DFT results

We ran r²SCAN on Ti2MoCo2Si3 in Cmcm, no. 63 and found that its ΔHf is -0.7 eV atom⁻¹.
We ran GGA-PBEsol on TiTaSi4 in Amm2, no. 38 and found that its ΔHf is -0.5 eV atom⁻¹.
When Cu3In2GaS3Se3 in P31m, no. 157 is calculated with PET-MAD-S 1.6 (machine-learned potential), the ΔHf is -0.5 eV atom⁻¹.
When MgCd2Zn3O6 in P31m is calculated with GGA-PBEsol, the ΔHf is -1.5 eV atom⁻¹.
We ran PET-OMAD-S (machine-learned potential) on a sheet of Si5GeAs3P3 and found that its ΔHf is -0.1 eV atom⁻¹.
We ran PET-MAD-S 1.6 (machine-learned potential) on Rb2AgInCl6 double perovskite and found that its ΔHf is -1.6 eV atom⁻¹.
When NbVW2S7Se in Pm is calculated with r²SCAN (remark: doubtful: it includes the strain energy of another functional's geometry), the ΔHf is -0.9 eV atom⁻¹.
When CoNbO4 in C2/m, no. 12 is calculated with GGA-PBEsol, the ΔHf is -2.1 eV atom⁻¹.
When CoCuAl2 in Cmme, no. 67 is calculated with MACE-MPA-0 (machine-learned potential), the ΔHf is -0.4 eV atom⁻¹.
When SrPd2As2 in P4/nmm, no. 129 is calculated with GGA-PBEsol, the ΔHf is -0.8 eV atom⁻¹.
We ran r²SCAN on a sheet of Zr2Ti2Te7Se (remark: doubtful: it includes the strain energy of another functional's geometry) and found that its ΔHf is -1.0 eV atom⁻¹.
When a sheet of ReSTe in P63mc (1 layer) is calculated with MS2 (remark: doubtful: it includes the strain energy of another functional's geometry), the ΔHf is 0.0 eV atom⁻¹.
When YScAl2O6 in R32, no. 155 is calculated with RPBE, the ΔHf is -3.0 eV atom⁻¹.
When MgSiO3 in C2/m, no. 12 is calculated with r²SCAN (remark: doubtful: it includes the strain energy of another functional's geometry), the ΔHf is -3.1 eV atom⁻¹. When MgSiO3 (enstatite, Pbca) is measured, the formation enthalpy is -1545.6 kJ/mol (298.15 K).
When ordered Mg0.5Zn0.375Hg0.125Se0.25Te0.75 in Cm, no. 8 is calculated with GGA-PBE, the ΔHf is -0.7 eV atom⁻¹.
When beta-tridymite SiO2 is calculated with SevenNet-l3i5 (machine-learned potential), the ΔHf is -2.8 eV atom⁻¹. When SiO2 (phase not stated) is measured, the formation enthalpy is -217.7 kcal/mol, or -3.147 eV/atom (298 K, crystalline).
We ran LAK on Pd4AsP3Br4 in P1 (remark: doubtful: it includes the strain energy of another functional's geometry) and found that its ΔHf is -0.3 eV atom⁻¹.
When a freestanding sheet of ordered Sb2Se2.5S0.5 is calculated with GGA-PBEsol, the ΔHf is -0.2 eV atom⁻¹.
We ran PBEsol+D3 on InAl2Sb3 in P3m1 (remark: doubtful: it includes the strain energy of another functional's geometry) and found that its ΔHf is -0.1 eV atom⁻¹.
We ran PET-OMat-S (machine-learned potential) on Ti3Zr3N4 in Cm and found that its ΔHf is -1.4 eV atom⁻¹.
When HfZr3CN3 in Amm2, no. 38 is calculated with PET-OMAD-S (machine-learned potential), the ΔHf is -1.8 eV atom⁻¹.
When SrGaAl in P-6m2, no. 187 is calculated with GGA-PBEsol, the ΔHf is -0.4 eV atom⁻¹.
When InGa3Al2P6 in P1 is calculated with PET-OMAD-S (machine-learned potential), the ΔHf is -0.4 eV atom⁻¹.
We ran SevenNet-l3i5 (machine-learned potential) on ordered NaBiSe1.5S0.5 in Imm2, no. 44 and found that its ΔHf is -0.7 eV atom⁻¹.